First-principles data

Compound & Space group & Case & Functional & Remark & Diffusion activation energy at constant vacancy concentration [eV] \\
\hline
TaN & P$\bar{6}$m2, No. 187 & Bi diffusing by the vacancy mechanism, substitutional on the Ta site, paired with V_Ta & r2SCAN meta-GGA & this method missed its lab check; a structure wasn't relaxed in its final electronic state & 3.04 \\
TaC & Fm$\bar{3}$m, No. 225 & Ca diffusing by the vacancy mechanism, substitutional on the Ta site, paired with V_Ta & optB86b-vdW on r²SCAN geometries & the same calculation in r2SCAN missed its lab check; a saddle isn't fully relaxed & 5.66 \\
Ru2Al3 & I4/mmm & Mn migration by the vacancy mechanism, on Al's site, paired with a vacancy of Al & RPBE on r²SCAN geometries & the same calculation in r2SCAN missed its lab check; an upper bound & 0.78 \\
WSi$_2$ & I4/mmm, No. 139 & Be diffusing by the vacancy mechanism, substitutional on the Si site, paired with V_Si & r2SCAN meta-GGA & this method missed its lab check; may not be converged with the cell's size & 1.14 \\
TaSi$_2$ & P6$_2$22, No. 180 & Sn diffusing by the vacancy mechanism, substitutional on the Si site, paired with V_Si & r2SCAN meta-GGA & this method missed its lab check & 0.62 \\
OsAl & Pm$\bar{3}$m, No. 221 & Co diffusing by the vacancy mechanism, substitutional on the Al site, paired with V_Al & PBEsol on r²SCAN geometries & the same calculation in r2SCAN missed its lab check; an upper bound & 3.74 \\
V$_2$AlC & P6$_3$/mmc, No. 194 & W diffusing by the vacancy mechanism, substitutional on the Al site, paired with V_Al & PBEsol on r²SCAN geometries & the same calculation in r2SCAN missed its lab check & 1.39 \\
Mo$_3$Al & Pm$\bar{3}$n, No. 223 & K diffusing by the vacancy mechanism, substitutional on the Mo site, paired with V_Mo & PBEsol on r²SCAN geometries & the same calculation in r2SCAN missed its lab check & 2.19 \\
Mo$_2$C & Pbcn, No. 60 & Fe diffusing by the vacancy mechanism, substituting for Mo, with an Mo vacancy partner, cell setting a < c < b & RPBE on r²SCAN geometries & the same calculation in r2SCAN missed its lab check & 2.40 \\
RuTi & Pm-3m & Sc migration by the vacancy mechanism, starting from Sc on Ru's site and a vacancy of Ru, whose lowest pair has Sc moved to Ti's site & PBEsol on r²SCAN geometries & the same calculation in r2SCAN missed its lab check; a structure wasn't relaxed in its final electronic state; may not be converged with the cell's size; an upper bound & 3.86 \\
MoP & P-6m2 & Zr migration by the vacancy mechanism, on Mo's site, paired with a vacancy of Mo & PBEsol on r²SCAN geometries & the same calculation in r2SCAN missed its lab check; a structure wasn't relaxed in its final electronic state & 4.11 \\
HfC & Fm-3m & Pd migration by the vacancy mechanism, on Hf's site, paired with a vacancy of Hf & RPBE on r²SCAN geometries & the same calculation in r2SCAN missed its lab check; a lower path may be missing & 3.21 \\
TiSi & Pnma, No. 62 & Ni diffusing by the vacancy mechanism, replacing titanium, paired with a titanium vacancy, with b < c < a & optB86b-vdW on r²SCAN geometries & the same calculation in r2SCAN missed its lab check & 2.78 \\
RhSi & Pnma & W migration by the vacancy mechanism, on Rh's site, paired with a vacancy of Rh, axes b < a < c & PBEsol on r²SCAN geometries & the same calculation in r2SCAN missed its lab check; an upper bound & 2.53 \\
ZrSi$_2$ & Cmcm, No. 63 & Mn diffusing by the vacancy mechanism, on Zr's site, paired with a Zr vacancy, axes c < a < b & RPBE on r²SCAN geometries & the same calculation in r2SCAN missed its lab check & 3.59 \\
PtAl2 & Fm-3m & Os migration by the vacancy mechanism, on Al's site, paired with a vacancy of Al & r2SCAN meta-GGA & this method missed its lab check & 1.73 \\
TaB$_2$ & P6/mmm, No. 191 & Cr diffusing by the vacancy mechanism, substitutional on the Ta site, paired with V_Ta & optB86b-vdW on r²SCAN geometries & the same calculation in r2SCAN missed its lab check & 5.11 \\
TiN & Fm-3m & La migration by the vacancy mechanism, on Ti's site, paired with a vacancy of Ti & optB86b-vdW on r²SCAN geometries & the same calculation in r2SCAN missed its lab check & 3.26 \\
TiB$_2$ & P6/mmm, No. 191 & Au diffusing by the vacancy mechanism, substitutional on the Ti site, paired with V_Ti & PBEsol on r²SCAN geometries & the same calculation in r2SCAN missed its lab check; may not be converged with the cell's size; an upper bound & 4.87 \\
ScAl & Pm-3m & Pt migration by the vacancy mechanism, on Al's site, paired with a vacancy of Al & optB86b-vdW on r²SCAN geometries & the same calculation in r2SCAN missed its lab check; the whole cell distorts, so it may depend on the cell's size; an upper bound & 2.24 \\
Ni2Si & Pnma & Mn migration by the vacancy mechanism, on Ni's site, paired with a vacancy of Ni, axes b < a < c & RPBE on r²SCAN geometries & the same calculation in r2SCAN missed its lab check & 1.15 \\
WC & P$\bar{6}$m2, No. 187 & Ga diffusing by the vacancy mechanism, substitutional on the C site, paired with V_C & PBEsol on r²SCAN geometries & the same calculation in r2SCAN missed its lab check & 2.77 \\
NbC & Fm$\bar{3}$m, No. 225 & Au diffusing by the vacancy mechanism, substitutional on the C site, paired with V_C & RPBE on r²SCAN geometries & the same calculation in r2SCAN missed its lab check; the ideal crystal is unstable in this method & 3.10 \\
Ni$_3$Si & Pm$\bar{3}$m, No. 221 & Mn diffusing by the vacancy mechanism, substitutional on the Ni site, paired with V_Ni & optB86b-vdW on r²SCAN geometries & the same calculation in r2SCAN missed its lab check; an upper bound & 0.98 \\
ZrB$_2$ & P6/mmm, No. 191 & Sc diffusing by the vacancy mechanism, substitutional on the Zr site, paired with V_Zr & r2SCAN meta-GGA & this method missed its lab check; may not be converged with the cell's size & 6.08 \\
IrAl & Pm$\bar{3}$m, No. 221 & Ru diffusing by the vacancy mechanism, from substitutional Ru on the Al sublattice plus an Al vacancy, the most stable pair having Ru on an Ir site & RPBE on r²SCAN geometries & the same calculation in r2SCAN missed its lab check; an upper bound & 1.82 \\
MoSi2 & I4/mmm & Rh migration by the vacancy mechanism, starting from Rh on Si's site and a vacancy of Si, whose lowest pair has Rh moved to Mo's site & optB86b-vdW on r²SCAN geometries & the same calculation in r2SCAN missed its lab check; may not be converged with the cell's size; an upper bound & 0.33 \\
NbSi2 & P6222 & V migration by the vacancy mechanism, on Nb's site, paired with a vacancy of Nb & PBEsol on r²SCAN geometries & the same calculation in r2SCAN missed its lab check; an upper bound & 4.87 \\
MoC & P$\bar{6}$m2, No. 187 & In diffusing by the vacancy mechanism, substitutional on the Mo site, paired with V_Mo & r2SCAN meta-GGA & this method missed its lab check & 2.67 \\
Pd$_2$Si & P$\bar{6}$2m, No. 189 & Ni diffusing by the vacancy mechanism, substitutional on the Pd site, paired with V_Pd & optB86b-vdW on r²SCAN geometries & the same calculation in r2SCAN missed its lab check & 1.15 \\